Calculations on Na3LiBe4Sb4 [I4mm] with DD-RSH-CAM yield a calculated E_gap of 1.13 eV.
Calculations on Ag2CdGeS4 [Pmn21] with CAM-B3LYP yield a calculated E_gap of 4.51 eV. In the lab, Ag2CdGeS4 (orthorhombic, Pna2_1, Pna21) shows a band gap of 2.32 eV.
With DFT (PBEsol), we obtain for the (11-20) surface of CaAuP [P63/mmc] (8.5 Å film) a calculated E_gap of 0.70 eV.
With hybrid DFT (HSE06), we obtain for Ba3SrZn3F14 [P31m] a calculated E_gap of 7.40 eV.
Calculations on a (110) film of TiRh8 (about 11 Å thick ({100} on the underlying cubic axes), with Pd for the outermost Rh) with hybrid DFT (HSE06) yield a calculated E_gap of 0.00 eV.
With hybrid DFT (HSE06), we obtain for the (100) surface of CuGe₂LaRh [I4̄m2, #119] (8.4 Å thick) a calculated E_gap of 0.00 eV.
Calculations on the (110) surface of CSi₂ [I4₁/amd, #141] (5.7 Å thick) with HSE03 yield a calculated E_gap of 0.00 eV.
Calculations on O₃TiY [R3c, #161] with hybrid DFT (HSE06) (remark: doubtful) yield a calculated E_gap of 1.60 eV. As measured, O3TiY (Pnma) has a band gap of 1.0 eV (Mott gap, approximate).